Compound & Symmetry & Case & Method & Calculated smallest direct gap [eV] \\
\hline
HfSSe & P3m1, No. 156 & -4.5% uniaxial strain along [0001], other dimensions held & PBE+D3(BJ) & 1.361 \\